Q: What does r2SCAN give for CuSnAsSe (R3m)?
A: The frequency of the lowest Γ-point optical mode (negative values denote imaginary frequencies) is 44.90 cm^-1.